Calculated properties

adsorbate-free Mo(110), surface Mo atom (bonded to 10 Mo, and to Cl and Ta of the adsorbate; 0.1 Å above the adsorbate-free surface's top heavy atom; one of 4 alike) beside reacted TaCl5 (split into Cl3Ta (on Mo) and 2 × Cl (on Mo)), at a coverage of 0.89/nm² by r²SCAN on r²SCAN+rVV10 geometries (remark: other products may be lower) → ground-state partial charge on Mo from Bader analysis 0.09 e, Q$_{Bader}$ of Mo (final state, incl. core-hole charge) -0.36 e, highest minus lowest initial-state Mo 3d5/2 core-level shift (CLS) among like atoms 0.28 eV